Calculated properties

tetragonal GeBi₂Te₄ (I4̄m2) by GFN1-xTB (tight binding) → lowest optical phonon frequency at Γ (imaginary shown as negative) -187.6 1/cm
Heusler VFe₂Al, under biaxial strain of +1% in the (001) plane, other dimensions fixed by r²SCAN → lowest optical phonon frequency at Γ (imaginary shown as negative) 242.9 1/cm
orthorhombic K₂AgCl (Cmcm) by r²SCAN → lowest optical phonon frequency at Γ (imaginary shown as negative) 30.88 1/cm
monoclinic BaCa₃Zn₂N₂As₂ (Pm) by PET-OMat-S (machine-learned potential) → lowest optical phonon frequency at Γ (imaginary shown as negative) 68.44 1/cm
trigonal MgYRh₂Ge₂ (P3̄m1) by PBEsol → lowest optical phonon frequency at Γ (imaginary shown as negative) 114.7 1/cm
Hg6S2Se3Te (Pm) by Stillinger-Weber (force field) → lowest optical phonon frequency at Γ (imaginary shown as negative) 38.00 1/cm
trigonal Sn₃Pb₃Se₅Te (P3m1) by MACE-MPA-0 (machine-learned potential) → lowest optical phonon frequency at Γ (imaginary shown as negative) 26.03 1/cm
tetragonal Fe₃GaIn₂ (P4/mmm) by PBEsol → lowest optical phonon frequency at Γ (imaginary shown as negative) 91.79 1/cm
rhombohedral AgCu₇ (R3̄m) by SevenNet-l3i5 (machine-learned potential) → lowest optical phonon frequency at Γ (imaginary shown as negative) 36.49 1/cm
rhombohedral CsIrS₂ (R3m) by MACE-MPA-0 (machine-learned potential) → lowest optical phonon frequency at Γ (imaginary shown as negative) 57.28 1/cm
rhombohedral CdBiSeS (R3m) by PET-OMat-S (machine-learned potential) → lowest optical phonon frequency at Γ (imaginary shown as negative) 61.73 1/cm
FeCo2Pt5 (Cmmm) by SevenNet-0 (machine-learned potential) → lowest optical phonon frequency at Γ (imaginary shown as negative) 43.92 1/cm
cubic Nb₂TaMo (Fm3̄m) by r²SCAN → lowest optical phonon frequency at Γ (imaginary shown as negative) 166.7 1/cm
BaMoO4 (I41/amd) by PBEsol → lowest optical phonon frequency at Γ (imaginary shown as negative) 65.21 1/cm, average electronic part of the relative permittivity 3.206, static refractive index n(0) averaged over directions 1.790, linear birefringence (e-ray index minus o-ray index) 0.133
monoclinic Cd₄ZnSeTe₄ (Cm) by r²SCAN → lowest optical phonon frequency at Γ (imaginary shown as negative) 32.81 1/cm
CaZnGa3 (I-4m2) by HSE06 → lowest optical phonon frequency at Γ (imaginary shown as negative) 67.58 1/cm
cubic Ni₂CuPb (Fm3̄m) by PBEsol → lowest optical phonon frequency at Γ (imaginary shown as negative) 141.9 1/cm
hexagonal ordered Hf₀.₅Zr₀.₅ (P6̄m2), +3% biaxial strain parallel to (0001) by SevenNet-l3i5 (machine-learned potential) → lowest optical phonon frequency at Γ (imaginary shown as negative) 76.64 1/cm
orthorhombic ordered HgSe₀.₁₂₅Te₀.₈₇₅ (Pmm2) by Stillinger-Weber (force field) → lowest optical phonon frequency at Γ (imaginary shown as negative) 35.97 1/cm
trigonal Al₂Au₂Sn (P3m1) by MACE-MPA-0 (machine-learned potential) → lowest optical phonon frequency at Γ (imaginary shown as negative) 63.76 1/cm
Mg3Hg3Se5Te (P3m1) by MACE-MPA-0 (machine-learned potential) → lowest optical phonon frequency at Γ (imaginary shown as negative) 16.81 1/cm
rhombohedral Pd₃Se₂ (R32) by PBEsol → lowest optical phonon frequency at Γ (imaginary shown as negative) 120.9 1/cm
cubic Cd₃In (Pm3̄m), +0.8% biaxial strain parallel to (001) by SevenNet-l3i5 (machine-learned potential) → lowest optical phonon frequency at Γ (imaginary shown as negative) 15.37 1/cm
PtAuPb2 (P-3m1) by LDA → lowest optical phonon frequency at Γ (imaginary shown as negative) 74.67 1/cm